According to LDA on r²SCAN+rVV10 geometries, an isolated GaN(10-10) slab of 6 cation planes built from the P6_3mc wurtzite phase (2×1 cell, bare, doped with 1 Sc for Ga per 33 Å² cell, dopants in the outermost cation layer) (remark: not checked against measurements) has a solution energy (taking up rock-salt ScN and giving off wurtzite GaN) of 0.790 eV per Sc and a doping-induced change in the vacuum level difference (dopant-side surface minus opposite surface) of -1.64 eV.
At the r²SCAN on r²SCAN+rVV10 geometries level, a free-standing (-111) slab of monoclinic (P21/c) ZrO2 with 6 cation layers (bare, doped with 2 Sc for Zr and 1 O vacancy per 44 Å² cell, dopants in the outermost cation layer) (remark: not checked against measurements) shows a scandium dissolution energy (bixbyite Sc2O3 in, monoclinic ZrO2 out) of 0.149 eV per Sc and a doping-induced change in the vacuum level difference (dopant-side surface minus opposite surface) of -0.73 eV.
At the r²SCAN on r²SCAN+rVV10 geometries level, the 6-cation-layer rutile (P42/mnm) TiO2(110) slab in vacuum (2×1 cell, bare, doped with 2 Sc for Ti and 1 O vacancy per 38 Å² cell, dopants in the outermost cation layer) (remark: not checked against measurements) shows a solution energy (taking up bixbyite Sc2O3 and giving off rutile TiO2) of 0.775 eV per Sc and a doping-induced change in the vacuum level difference (dopant-side surface minus opposite surface) of -0.67 eV.